Within rev-vdW-DF2, PH₂ adspecies on the Al termination of Ni₂Al₃(101̄1) is found to have a shortest adsorbate-to-substrate P–Al bond distance of 2.44 Å and a P–H bond length in the adsorbate of 1.43 Å.